Calculated properties

formula; space group; measured; method; modulus of elasticity in shear [GPa]; Young's modulus [GPa]
Cu2 O1 Sc6; No. 14; -; r²SCAN+rVV10; 50; 127
Bi1 Cl4 Fe1; No. 126; -; DFT-r2SCAN; 5; 12
GaTi15O32; Pm; -; r²SCAN+U; 60; 164
O4 Sc1 Ti2; No. 65; -; DFT-PBEsol; 106; 266
Ag3 O4 S1; No. 225; -; DFT-r2SCAN; 22; 60
Cu1 Mg1 Th1; No. 189; -; DFT-r2SCAN; 27; 73
Co5BeGa4; P4/mmm; -; DFT-r2SCAN; 103; 257
Ag3 Al5 S9; No. 9; -; r²SCAN+rVV10; 21; 57
chalcopyrite ZnGeAs2; I-42d; -; r²SCAN+rVV10; 44; 110
Sc2 Se4 Sn1; No. 62; -; r²SCAN+rVV10; 30; 75
Bi4 Rh1; No. 230; -; r²SCAN+rVV10; 15; 41
C3 Re4 Tc1; No. 187; -; DFT-r2SCAN; 270; 667
AlB; R3m; -; r²SCAN+rVV10; 82; 204
Na1 Se4 Ta25 Te6; No. 75; -; r²SCAN+rVV10; 21; 57
boron nitride (BN); No. 160; "BN (cubic, F-43m): shear modulus = 405 GPa (polycrystal, 298 K, binderless sintered, grain size 2-12 um); BN (α, P63/mmc): Young's modulus = 33.73 GPa (ceramic, 298 K, hot-pressed, perpendicular to pressing direction)"; r²SCAN+rVV10; 406; 907
Cs3KLi2(PO4)2; P21/m; -; DFT-r2SCAN; 14; 36